| Crystal | Space group | System | Method | Theoretical VBM–CBM gap [eV] | experimental value |
|---|---|---|---|---|---|
| tetragonal MgGa$_2$GeN$_4$ | #121 | - | DFT-HSE06 | 3.47 | - |
| orthorhombic CuGeON | #26 | - | DFT-HSE06 | 2.31 | - |
| monoclinic Li$_4$Fe$_7$O$_{12}$ | #4 | - | r2SCAN+U | 1.27 | - |
| trigonal Li$_2$ZrN$_2$ | #164 | start: r²SCAN | GW (G0W0@r2SCAN) | 2.93 | - |
| orthorhombic HgCd$_2$Se$_2$S | #36 | - | r2SCAN+rVV10 | 0.64 | - |
| LiZn2InSe4 | I-42m | - | DFT-HSE06 | 2.50 | - |
| rhombohedral Ti$_8$C$_3$N$_2$ | #166 | - | DFT-r2SCAN | 0.00 | - |
| cubic Cd$_3$SiO$_5$ | #215 | - | DFT-HSE06 | 1.66 | - |
| tetragonal ordered CuGa$_{0.5}$Al$_{0.5}$Se$_2$ | #82 | - | DFT-r2SCAN | 0.98 | CuGa0.5Al0.5Se2 (alloy): band gap = 2.21 eV (single crystal, 10 K, from A exciton series, wavelength-modulated reflectivity) |
| CCl2F2 | Fdd2 | - | DFT-HSE06 | 7.27 | - |
| orthorhombic As$_2$TeSe$_2$ | #31 | - | DFT-r2SCAN | 1.74 | As2TeSe2 (amorphous): optical gap = 1.01 eV (optical absorption edge) |
| monoclinic MgBe$_2$Se$_3$ | #9 | - | GW (G0W0@HSE06) | 4.57 | - |
| Bi2AsS2 | C2/m | - | DFT-HSE06 | 0.68 | - |
| monoclinic Zn$_3$TeS$_2$ | #9 | - | DFT-HSE06 | 2.50 | - |
| monoclinic Sr$_4$V$_4$O$_{11}$ | #12 | - | DFT-HSE06 | 1.58 | - |
| tetragonal SrLa$_2$Te$_4$ | #122 | - | r2SCAN+rVV10 | 1.61 | - |